Calculated properties

crystal & space group & functional & result \\
\hline
C$_{12}$H$_{14}$FeN$_4$O$_6$ & P$\bar{1}$, no. 2 & r2SCAN+rVV10 shifted to the HSE06 gap & direct absorption at 589 nm 19 per μm \\
IrLaSbO$_6$ & P312, no. 149 & r2SCAN shifted to the HSE06 gap & direct absorption at 589 nm 17 per μm \\
NiMgKCl$_6$ & C2, no. 5 & r2SCAN+U+rVV10 shifted to the HSE06 gap & direct absorption at 589 nm 11 per μm \\
Mo$_2$WSe$_2$S$_4$ & P3m1, no. 156 & r2SCAN+rVV10 shifted to the HSE06 gap & direct absorption at 589 nm 7.1 per μm \\
Mn$_7$Sr$_7$O$_{20}$ & P2/m, no. 10 & r2SCAN+U shifted to the HSE06 gap & direct absorption at 589 nm 8.8 per μm \\
BiLiOS & Pca2$_1$, no. 29 & r2SCAN shifted to the HSE06 gap+SOC & direct absorption at 589 nm 26 per μm \\
Bi3B7O12 & P-1 & r2SCAN shifted to the HSE06 gap & direct absorption at 589 nm 9.1 per μm \\
AmCuCl$_6$ & C2/m, no. 12 & r2SCAN+rVV10 shifted to the HSE06 gap & direct absorption at 589 nm 9.2 per μm \\
Cs$_3$Ge$_2$Br$_3$Cl$_4$ & Imm2, no. 44 & r2SCAN+rVV10 shifted to the HSE06 gap & direct absorption at 589 nm 4.5 per μm; efficiency of an ideal solar cell 0.5 μm thick by direct absorption 27.7 % \\
CsAgZnCl5 & C2/c & r2SCAN+rVV10 shifted to the HSE06 gap & direct absorption at 589 nm 9.9 per μm \\
VNiK$_2$S$_4$ & Fddd, no. 70 & r2SCAN+rVV10 shifted to the HSE06 gap & direct absorption at 589 nm 19 per μm \\
AmNaFr$_2$I$_6$ & Fm$\bar{3}$m, no. 225 & r2SCAN+rVV10 shifted to the HSE06 gap & direct absorption at 589 nm 8.9 per μm; efficiency of an ideal solar cell 0.5 μm thick by direct absorption 22.9 % \\
SnNSe & P21/c & r2SCAN+rVV10 shifted to the HSE06 gap & direct absorption at 589 nm 12 per μm \\
V$_3$Li$_2$O$_6$ & P1, no. 1 & r2SCAN+U shifted to the HSE06 gap & direct absorption at 589 nm 6.5 per μm \\
ZrK$_3$S$_3$ & C2/m, no. 12 & r2SCAN+rVV10 shifted to the HSE06 gap & direct absorption at 589 nm 3.5 per μm \\
PuAuFrSe$_3$ & Cmcm, no. 63 & r2SCAN+rVV10 shifted to the HSE06 gap & direct absorption at 589 nm 14 per μm; efficiency of an ideal solar cell 0.5 μm thick by direct absorption 13.3 % \\
Ru$_2$OBr$_8$ & C2/m, no. 12 & r2SCAN+rVV10 shifted to the HSE06 gap & direct absorption at 589 nm 28 per μm \\
WZn$_2$AgO$_6$ & P1, no. 1 & r2SCAN shifted to the HSE06 gap & direct absorption at 589 nm 27 per μm; efficiency of an ideal solar cell 0.5 μm thick by direct absorption 8.5 % \\
AgCrO4 & P21/c & r2SCAN shifted to the HSE06 gap & direct absorption at 589 nm 22 per μm \\
Ti$_2$Ni$_3$Li$_5$O$_{10}$ & P$\bar{1}$, no. 2 & r2SCAN+U shifted to the HSE06 gap & direct absorption at 589 nm 3.8 per μm \\
FrAt2 & C2/m & r2SCAN+rVV10 shifted to the HSE06 gap & direct absorption at 589 nm 30 per μm \\
AgNiO$_5$As & P$\bar{1}$, no. 2 & r2SCAN+U shifted to the HSE06 gap & direct absorption at 589 nm 34 per μm \\
Nb$_3$Cs$_4$Si$_4$O$_{17}$ & C2/m, no. 12 & r2SCAN shifted to the HSE06 gap & direct absorption at 589 nm 1.1 per μm \\
RhAg$_2$F$_8$ & C2/m, no. 12 & r2SCAN shifted to the HSE06 gap & direct absorption at 589 nm 41 per μm \\